DFT results

crystal & space group & case & functional & remark & D(E) averaged from about 0.2 eV below to about 0.2 eV above E$_{F}$ [states/eV per atom] \\
\hline
CaCoGe & P4/nmm & at 9 GPa & PBEsol & - & 0.623 \\
B2Al2NP3 & P3m1 & +1% uniaxial strain along [11-20] & LDA & - & 0.076 \\
HfTe & P6$_{3}$/mmc & - & MS2 & - & 0.331 \\
Zr$_{2}$PdSi$_{2}$ & P4/mbm & - & LDA & doubtful: the average over energy may be far from the value at the Fermi level itself, and can even change the other way & 0.417 \\